DFT results

Task: estimate the DFT-r2SCAN result for the (100) facet of monoclinic GaAlO3 (O termination above AlO, from the bulk band edges).
Answer: conduction band minimum below the vacuum level 3.07 eV